Simulation summary

MoPtSe3Te (Cm); HSE06+D3(BJ) (remark: doubtful: it includes the strain energy of another functional's geometry); enthalpy of formation: -0.24 eV/atom
Al2 Cr1 Ir1 O8 (Cmmm); DFT (PBEsol); enthalpy of formation: -2.01 eV/atom
Ag2 Cu1 O2 Se2 Sr2 (I4/mmm); DFT (r2SCAN); enthalpy of formation: -1.46 eV/atom
Al4 Gd1 In2 Y1 (P4/mmm); MACE-MPA-0 (machine-learned potential); enthalpy of formation: -0.38 eV/atom
carbon dioxide (Pa-3); r²SCAN+rVV10; enthalpy of formation: -1.36 eV/atom
Ag4 Sn1 (R-3m); DFT-LDA; enthalpy of formation: 0.08 eV/atom
Au1 Rh1 S2 (P63/mmc); DFT (PBEsol); enthalpy of formation: -0.40 eV/atom
B1 Cu2 In1 Se4 (Aem2); revTPSS (remark: doubtful: it includes the strain energy of another functional's geometry); enthalpy of formation: -0.15 eV/atom